First-principles data

We ran DFT (r2SCAN) on Ru replacing Co at the commensurate interface of B20 CoSi(001) with O-terminated α-quartz SiO$_2$(0001) (substitutional on Co (3.1 Å from the interface plane, one solute per 1.54 nm²), 8:7 commensurate cells, misorientation 0°, SiO$_2$ strains 2.9% and 1.8%) (remark: not checked against measurements; an idealized interface, with no sites tried inside the SiO2; the partner has distorted; r2SCAN probably overstates its magnetism; the host has moments that may be an artifact; the interface was relaxed in a higher electronic state) and found that its segregation energy from a substitutional site in bulk CoSi (negative if bound) is -0.26 eV.